Calculated properties

When magnesium-doped Hf₀.₅Zr₀.₅O₂, monoclinic P21/c polymorph, 3.12% cation-site substitution, 1.56% of O sites vacant as compensation (in-plane cell vectors of the polar phase's (001) plane scaled by 0% biaxial strain, own orientation of lowest energy, one special quasi-random Zr₁₆Hf₁₅MgO₆₃ cell) is calculated with r²SCAN (remark: not checked against measurements), the mean static dielectric constant at fixed strain is 18.6, the static relative permittivity perpendicular to the film plane, strain held fixed, long axis along the normal and twofold axis lying in the plane is 15.8, the ε∞ (mean) is 4.66, the minimum principal value of the static relative permittivity tensor at fixed strain is 15.4, the intermediate principal static dielectric constant (strain-clamped) is 20.1 and the highest principal component of the static clamped-strain permittivity is 20.4.
We ran LDA on r2SCAN+rVV10 geometries on an unsupported (100) thin film of I41/amd anatase TiO₂ with a thickness of 8 metal-atom layers (2×1 in-plane cell, uptake of 7 HF per face per 72 Å²) (remark: not checked against measurements; some molecules are loosely bound and turn easily; sensitive to the arrangement of H) and found that its vacuum-level difference ΔE_vac between the two sides (absolute value) is 0.00 eV.
When the (3 2 -1) free surface of MoSi₂ (C11b structure, unreconstructed, vicinal to (110), second lowest-energy edge termination in PBEsol at midway chemical potentials, whose least coordinated atom is Si with 5 neighbours, with 1 more Si atom per period than the crystal and its terraces would have) is calculated with GGA-PBEsol (remark: not checked against measurements), the vacuum work function is 4.72 eV.
When Ruddlesden-Popper Sr₄Ti₃O₁₀ in which La occupies 2 of the Sr sites and Al occupies 2 of the Ti sites in each 2-formula-unit cell (lowest arrangement found, stress-free, space group P1, the ideal Ruddlesden-Popper cell's axes a ≤ b) is calculated with LDA (remark: the same calculation in r2SCAN+rVV10 missed its lab check; functionals disagree on whether it's polar; the cell is polar, so this may be a frozen ferroelectric's response; its symmetry isn't settled), the frequency of the soft mode polarized along a is 142 cm-1, the frequency of the b-polarised soft phonon is 151 cm-1, the soft-mode frequency (E ∥ c) is 190 cm-1, the Δε_soft/ε_ion along a is 0.22, the fraction of the b-axis ionic permittivity due to the soft mode is 0.44 and the fractional soft-mode contribution to ε_ion along c is 0.29.